Calculated properties

DFT-LDA run on YBiO2Cl2 in P2_1/m, (2,2) superlattice finished: mean distance from Y to its 4 nearest neighbours = 2.251 Å, mean distance from Bi to its 4 nearest neighbours = 2.250 Å